r²SCAN+D3(BJ) run on O1-NiO2 (P-3m1) finished: lattice parameter a = 2.773 Å, ρ_calc = 5.146 g/cm³, average nearest-neighbor distance = 1.856 Å
DFT-r2SCAN run on L12 Ir3Ti (Pm-3m) finished: lattice parameter a = 3.851 Å, ρ_calc = 18.16 g/cm³, average nearest-neighbor distance = 2.723 Å [lab value: a = 3.847 Å (L1_2)]